Computed values

rev-vdW-DF2 run on Pt1 Te2 [#186], two-dimensional structure, 1 monolayer (remark: doubtful: it includes the strain energy of another functional's geometry) finished: formation energy = -0.17 eV per atom
PBEsol run on Ac1 F6 Ga1 [#166] finished: min. optical phonon freq. at Γ (imag. as negative) = -50.95 cm⁻¹
LAK run on Li2 O3 Si1 [#36], neutral O-site vacancy (4-fold site), 36 atoms per supercell finished: calculated max. energy gap near EF = 4.834 eV, calculated HOMO-LUMO gap = 4.834 eV
WC run on Sr2AuCu [P21/m], Na substituting for Sr (next to 3 Au and 4 Cu), 1 in 16 finished: electronic density of states near the Fermi level (within about 0.4 eV) = 0.485 states/eV per atom
r2SCAN run on Ag1 Au1 Ir1 Zn6 [#8] finished: mean separation ⟨d⟩ between gold and its 12 closest neighbors = 2.783 Å, mean separation ⟨d⟩ between silver and its 12 closest neighbors = 2.785 Å
PBEsol run on Nb1 Ta3 Zn4 [#107] finished: electronic density of states near the Fermi level (within about 0.4 eV) = 0.802 states/eV per atom, max. Γ phonon freq. (computed cell) = 205.3 cm⁻¹, ΔH_mix relative to TaZn (P4/nmm) and NbZn (P4/nmm) = 0.534 meV atom⁻¹
HSE06 run on Sr2PbS3 [C2/c] finished: energy at which optical absorption first reaches 10 per micrometre = 3.448 eV, optical reflectance for 589 nm light = 20.23 %, real refractive index (589 nm) = 2.635, extinction coefficient at 589 nm = 0.000, real refractive index (193 nm) = 1.621, extinction coefficient at 193 nm = 1.518
PET-OMat-S (machine-learned potential) run on BaPtCu [P-6m2], Ga substituting for Pt, 1 in 8 finished: energy of substitution = 0.71 eV